Calculated properties

When an O atom (bonded to 3 Ga; 2.77 Å from the defect) (the lower in coupling of 2 such) at an O vacancy holding one H (charge +1; as H on metal; the missing O was bonded to 2 Ga and 1 Zn; nearest metals Ga at 2.0 Å, Ga at 2.0 Å, Zn at 2.6 Å, Ga at 3.1 Å and Ga at 3.3 Å) in a-Ga-Zn-O (cation ratio Ga:Zn = 5:1) is calculated with r²SCAN (remark: such values missed their lab check; a learned potential made the glass), the ¹⁷O quadrupole coupling constant (C_Q) is 5.47 MHz and the η_Q is 0.57.

When an O atom (bonded to 1 In and 2 Ga; 3.04 Å from the defect) at interstitial H (charge -1; as H on metal; nearest metals In at 1.9 Å, In at 1.9 Å, Ga at 2.3 Å, In at 3.2 Å and Ga at 3.3 Å) in a-In-Ga-O (cation ratio In:Ga = 2:1) is calculated with r²SCAN (remark: such values missed their lab check; a learned potential made the glass; usually not the lowest form at this charge), the ¹⁷O quadrupole coupling constant (C_Q) is 3.37 MHz and the η_Q is 0.63.

We ran LAK on r2SCAN geometries on an O atom (bonded to 2 Ga and 1 Zn at 1.82 to 1.96 Å) in amorphous In-Ga-Zn oxide (In:Ga:Zn = 1:2:1) (defect-free, quenched sample 8) (remark: such values missed their lab check; a learned potential made the glass) and found that its ¹⁷O quadrupole coupling constant (C_Q) is 5.35 MHz.

When an O atom (bonded to 2 Ga and 1 Zn; 2.04 Å from the defect) at an O vacancy (charge +2; the missing O was bonded to 2 Ga and 2 Zn; nearest metals Ga at 1.9 Å, Zn at 2.2 Å, Zn at 2.3 Å, Ga at 3.3 Å and Zn at 3.6 Å) in amorphous Ga-Zn oxide (Ga:Zn = 1:1) is calculated with HSE06 on r2SCAN geometries (remark: such values missed their lab check; a learned potential made the glass; includes a lasting rearrangement of the glass), the ¹⁷O quadrupole coupling constant (C_Q) is 6.34 MHz.

When an O atom (bonded to 3 Ga; 2.82 Å from the defect) at an O vacancy holding one H (charge -1; as H on metal; the missing O was bonded to 3 Ga; nearest metals Ga at 2.0 Å, Ga at 2.0 Å, Ga at 2.6 Å, In at 3.2 Å and Ga at 3.3 Å) in a-In-Ga-O (cation ratio In:Ga = 1:2) is calculated with LAK on r2SCAN geometries (remark: such values missed their lab check; a learned potential made the glass; metals trap two of the electrons, and in HSE06 such forms are almost never as stable as charge +1), the ¹⁷O quadrupole coupling constant (C_Q) is 3.97 MHz.

We ran LAK on r2SCAN geometries on an O atom (bonded to 1 Ga and 3 Zn at 1.87 to 2.14 Å) in a-Ga-Zn-O (cation ratio Ga:Zn = 1:2) (quenched structure 5, no defects) (remark: such values missed their lab check; a learned potential made the glass) and found that its ¹⁷O quadrupole coupling constant (C_Q) is 2.20 MHz.

When an O atom (bonded to 1 In and 2 Ga; 2.97 Å from the defect) at interstitial H (charge +1; as a hydroxyl; nearest metals Zn at 2.4 Å, Zn at 2.5 Å, In at 2.5 Å, Ga at 2.7 Å and In at 2.7 Å) in non-crystalline In–Ga–Zn oxide with [In]:[Ga]:[Zn] = 2:1:3 is calculated with LAK on r2SCAN geometries (remark: such values missed their lab check; a learned potential made the glass; includes a lasting rearrangement of the glass), the ¹⁷O quadrupole coupling constant (C_Q) is 4.51 MHz.

We ran HSE06 on r2SCAN geometries on an O atom (bonded to 1 In and 3 Zn; 3.96 Å from the defect) at interstitial H (charge -1; as a hydroxyl; nearest metals Zn at 2.3 Å, Zn at 2.4 Å, In at 2.8 Å, Zn at 3.0 Å and In at 3.0 Å) in a-In-Zn-O (cation ratio In:Zn = 1:2) (remark: such values missed their lab check; a learned potential made the glass; it may ionize in a larger cell; metals trap two of the electrons, and in HSE06 such forms are almost never as stable as charge +1) and found that its ¹⁷O quadrupole coupling constant (C_Q) is -1.46 MHz.

We ran LAK on r2SCAN geometries on an O atom (bonded to 3 Ga at 1.85 to 2.09 Å) (the higher in coupling of 2 such) in amorphous In-Ga-Zn oxide (In:Ga:Zn = 1:4:1) (defect-free, quenched sample 8) (remark: such values missed their lab check; a learned potential made the glass) and found that its ¹⁷O quadrupole coupling constant (C_Q) is 4.17 MHz.

We ran HSE06 on r2SCAN geometries on an O atom (neighbours Zn at 1.94 Å (which has 4 O), Zn at 2.05 Å (4 O), In at 2.07 Å (5 O), Zn at 2.13 Å (4 O); 1.94 Å from the defect) at an O vacancy (charge +2; the missing O was bonded to 1 In, 1 Ga and 1 Zn; nearest metals Zn at 1.9 Å, In at 2.2 Å, Zn at 2.5 Å, Ga at 3.1 Å and Zn at 3.4 Å) in non-crystalline InGaZnO4 formed by cooling at 270 kelvin per picosecond (remark: such values missed their lab check; a learned potential made the glass; includes a lasting rearrangement of the glass; the sign means little, as η is near 1) and found that its ¹⁷O quadrupole coupling constant (C_Q) is 3.23 MHz and its η_Q is 0.94.

We ran HSE06 on r2SCAN geometries on an O atom (bonded to 2 In and 1 Ga; 2.88 Å from the defect) at an O vacancy holding two H (charge 0; as two H on metals; the missing O was bonded to 3 Ga; nearest metals Ga at 1.6 Å, Ga at 2.1 Å, Ga at 2.4 Å, In at 3.3 Å and Ga at 3.4 Å) in a-In-Ga-O (cation ratio In:Ga = 1:1) (remark: such values missed their lab check; a learned potential made the glass; includes a lasting rearrangement of the glass) and found that its ¹⁷O quadrupole coupling constant (C_Q) is 5.99 MHz.

We ran HSE06 on r2SCAN geometries on an O atom (bonded to 4 In; 3.53 Å from the defect) at interstitial H (charge +1; as a hydroxyl; nearest metals In at 2.8 Å, Zn at 2.8 Å, In at 2.9 Å, Ga at 3.4 Å and In at 3.7 Å) in non-crystalline In–Ga–Zn oxide with [In]:[Ga]:[Zn] = 10:1:1 (remark: such values missed their lab check; a learned potential made the glass; includes a lasting rearrangement of the glass) and found that its ¹⁷O quadrupole coupling constant (C_Q) is 2.69 MHz.

We ran r2SCAN with semicore states on an O atom (bonded to 3 In and 1 Ga at 2.00 to 2.25 Å) in amorphous In-Ga-Zn oxide (In:Ga:Zn = 5:1:3) (defect-free, quenched sample 6) (remark: such values missed their lab check; a learned potential made the glass) and found that its ¹⁷O quadrupole coupling constant (C_Q) is 4.16 MHz.

We ran r2SCAN with semicore states on an O atom (bonded to 1 In and 3 Zn at 1.91 to 2.17 Å) in amorphous In-Zn oxide (In:Zn = 1:1) (defect-free, quenched sample 5) (remark: such values missed their lab check; a learned potential made the glass) and found that its ¹⁷O quadrupole coupling constant (C_Q) is 1.80 MHz.

We ran LAK on r2SCAN geometries on an O atom (bonded to 3 Ga at 1.79 to 2.19 Å) in amorphous Ga2O3 (defect-free, quenched sample 7) (remark: such values missed their lab check; a learned potential made the glass; the sign means little, as η is near 1) and found that its ¹⁷O quadrupole coupling constant (C_Q) is 3.96 MHz.

When an O atom (of a hydroxyl; neighbours Zn at 1.90 Å (which has 4 O), Zn at 2.18 Å (5 O), Zn at 2.30 Å (5 O); H at 0.972 Å; 0.97 Å from the defect) at interstitial H (charge -1; as a hydroxyl; nearest metals Zn at 2.4 Å, Zn at 2.7 Å, Zn at 2.7 Å, In at 2.8 Å and In at 2.9 Å) in a-In-Zn-O (cation ratio In:Zn = 2:1) is calculated with HSE06 on r2SCAN geometries (remark: such values missed their lab check; a learned potential made the glass; it may ionize in a larger cell; metals trap two of the electrons, and in HSE06 such forms are almost never as stable as charge +1; includes a lasting rearrangement of the glass), the ¹⁷O quadrupole coupling constant (C_Q) is -6.75 MHz and the η_Q is 0.44.

We ran LAK on r2SCAN geometries on an O atom (bonded to 3 In and 1 Ga; 2.92 Å from the defect) at an O vacancy with one H 2.1 Å away (charge -1; as H on metal; the missing O was bonded to 2 In and 1 Ga; the metals nearest to the vacant site are Ga at 1.5 Å, In at 1.7 Å, In at 2.3 Å, Ga at 3.8 Å and In at 3.9 Å) in non-crystalline In–Ga–Zn oxide with [In]:[Ga]:[Zn] = 2:1:1 (remark: such values missed their lab check; a learned potential made the glass; metals trap two of the electrons, and in HSE06 such forms are almost never as stable as charge +1) and found that its ¹⁷O quadrupole coupling constant (C_Q) is 1.44 MHz.

We ran r²SCAN on an O atom (bonded to 3 Ga; 3.06 Å from the defect) at interstitial H (charge -1; as a hydroxyl; nearest metals Ga at 2.5 Å, Zn at 2.5 Å, Zn at 2.5 Å, Zn at 2.6 Å and Ga at 2.7 Å) in a-Ga-Zn-O (cation ratio Ga:Zn = 2:1) (remark: such values missed their lab check; a learned potential made the glass; metals trap two of the electrons; includes a lasting rearrangement of the glass) and found that its ¹⁷O quadrupole coupling constant (C_Q) is 5.43 MHz and its η_Q is 0.62.

We ran HSE06 on r2SCAN geometries on an O atom (bonded to 3 In and 1 Zn; 3.46 Å from the defect) at an O vacancy (charge 0; the missing O was bonded to 2 In, 1 Ga and 1 Zn; nearest metals Ga at 1.5 Å, In at 2.1 Å, In at 2.6 Å, Zn at 2.9 Å and Zn at 3.0 Å) in non-crystalline In–Ga–Zn oxide with [In]:[Ga]:[Zn] = 3:2:1 (remark: such values missed their lab check; a learned potential made the glass) and found that its ¹⁷O quadrupole coupling constant (C_Q) is 2.35 MHz.

When an O atom (bonded to 2 In and 1 Ga at 1.82 to 2.08 Å) in a-In-Ga-O (cation ratio In:Ga = 1:5) (quenched structure 5, no defects) is calculated with r2SCAN with semicore states (remark: such values missed their lab check; a learned potential made the glass), the ¹⁷O quadrupole coupling constant (C_Q) is 4.78 MHz.

When an O atom (bonded to 4 In at 2.13 to 2.31 Å) in amorphous In-Ga oxide (In:Ga = 3:1) (defect-free, quenched sample 5) is calculated with r2SCAN with semicore states (remark: such values missed their lab check; a learned potential made the glass), the ¹⁷O quadrupole coupling constant (C_Q) is 2.03 MHz.

When an O atom (bonded to 2 In and 2 Zn; 3.54 Å from the defect) at an O vacancy (charge +2; the missing O was bonded to 1 In, 1 Ga and 1 Zn; nearest metals In at 2.3 Å, Zn at 2.7 Å, Zn at 2.7 Å, Ga at 3.2 Å and Ga at 3.4 Å) in non-crystalline In–Ga–Zn oxide with [In]:[Ga]:[Zn] = 4:2:3 is calculated with r²SCAN (remark: such values missed their lab check; a learned potential made the glass; includes a lasting rearrangement of the glass), the ¹⁷O quadrupole coupling constant (C_Q) is -3.49 MHz and the η_Q is 0.16.

We ran LAK on r2SCAN geometries on an O atom (bonded to 4 In; 2.78 Å from the defect) at an O vacancy holding one H (charge +1; as H on metal; the missing O was bonded to 4 In; nearest metals In at 2.1 Å, In at 2.3 Å, In at 2.5 Å, In at 2.6 Å and Ga at 3.3 Å) in amorphous In-Ga-Zn oxide (In:Ga:Zn = 4:1:1) (remark: such values missed their lab check; a learned potential made the glass) and found that its ¹⁷O quadrupole coupling constant (C_Q) is 1.86 MHz.

We ran r2SCAN with semicore states on an O atom (bonded to 2 Ga and 1 Zn at 1.85 to 1.97 Å) in amorphous Ga-Zn oxide (Ga:Zn = 1:5) (defect-free, quenched sample 5) (remark: such values missed their lab check; a learned potential made the glass) and found that its ¹⁷O quadrupole coupling constant (C_Q) is 5.46 MHz.

When an O atom (bonded to 2 In and 2 Zn; to 2 In and 1 Zn without the defect; 3.25 Å from the defect) at an O vacancy with one H 3.6 Å away (charge -1; as H on metal; the missing O was bonded to 2 In and 1 Zn; the metals nearest to the vacant site are In at 1.6 Å, In at 2.1 Å, In at 2.2 Å, Zn at 2.6 Å and Zn at 3.1 Å) in non-crystalline In–Ga–Zn oxide with [In]:[Ga]:[Zn] = 3:1:1 is calculated with LAK on r2SCAN geometries (remark: such values missed their lab check; a learned potential made the glass; it may ionize in a larger cell; metals trap two of the electrons, and in HSE06 such forms are almost never as stable as charge +1), the ¹⁷O quadrupole coupling constant (C_Q) is 2.09 MHz.

We ran r²SCAN on an O atom (bonded to 3 In; 2.75 Å from the defect) at interstitial H (charge -1; as a hydroxyl; nearest metals In at 2.5 Å, In at 2.6 Å, In at 2.8 Å, In at 2.9 Å and In at 3.0 Å) in amorphous form of In2O3 (remark: such values missed their lab check; a learned potential made the glass; it may ionize in a larger cell; metals trap two of the electrons, and in HSE06 such forms are almost never as stable as charge +1; includes a lasting rearrangement of the glass) and found that its ¹⁷O quadrupole coupling constant (C_Q) is 5.33 MHz and its η_Q is 0.28.